rev-vdW-DF2 predicts that an ordered monolayer of the carboxylic acid C11H5F17O2 (R-COOH → RCOO* + H*, R = 1H,1H,2H,2H-perfluorodecyl, H* on a surface anion) on bare α-Al$_{2}$O$_{3}$(0001) slab (1-molecule cell, 2.56 molecules/nm²) (remark: this kind of calculation missed its lab check; such tilts were far too large) has a cant angle of the chains from the surface normal of 55 °.
rev-vdW-DF2 gives an ordered monolayer of the thiol C18H38S (R-SH → RS* + H*, R = octadecyl, H* on a surface anion) on adsorbate-free monoclinic WO$_{3}$(001) surface (1-molecule cell, 1.84 molecules/nm²) (remark: this kind of calculation missed its lab check; such tilts were far too large; protons moved, so the layer isn't quite the equation's product) a cant angle of the chains from the surface normal of 71 °.
rev-vdW-DF2 predicts that an ordered monolayer of the phosphonic acid C6H6F9O3P (R-PO(OH)2 → RPO3H* + ½ H2, R = 1H,1H,2H,2H-perfluorohexyl) on bare W(110) (2.83 molecules per nm², 1 per cell) (remark: this kind of calculation missed its lab check; such tilts were far too large) has a cant angle of the chains from the surface normal of 55 °.
rev-vdW-DF2 gives an ordered monolayer of the amine C18H39N (R-NH2 → RNH2*, R = octadecyl) on clean molybdenum (110) surface (1-molecule cell, 3.58 molecules/nm²) (remark: this kind of calculation missed its lab check; such tilts were far too large) a cant angle of the chains from the surface normal of 52 °.
rev-vdW-DF2 predicts that an ordered monolayer of the thiol C4H10S (R-SH → RS* + ½ H2, R = butyl) on bare Ru(0001) (3.97 molecules per nm², 1 per cell) (remark: this kind of calculation missed its lab check; such tilts were far too large) has a cant angle of the chains from the surface normal of 47 °.
rev-vdW-DF2 gives an ordered monolayer of the carboxylic acid C12H24O2 (R-COOH → RCOO* + ½ H2, R = undecyl) on bare Cu(100) (3.94 molecules per nm², 1 per cell) (remark: this kind of calculation missed its lab check; such tilts were far too large) a cant angle of the chains from the surface normal of 48 °.
rev-vdW-DF2 predicts that an ordered monolayer of the phosphonic acid C8H19O3P (R-PO(OH)2 → RPO3* + H2, R = octyl) on bare Au(111) (4.58 molecules per nm², 1 per cell) (remark: this kind of calculation missed its lab check; such tilts were far too large; without the herringbone reconstruction) has a cant angle of the chains from the surface normal of 38 °.
rev-vdW-DF2 predicts that an ordered monolayer of the amine C4H11N (R-NH2 → RNH2*, R = butyl) on adsorbate-free monoclinic HfO$_{2}$($\bar{1}$11) surface (1-molecule cell, 2.29 molecules/nm²) (remark: this kind of calculation missed its lab check; such tilts were far too large) has a cant angle of the chains from the surface normal of 73 °.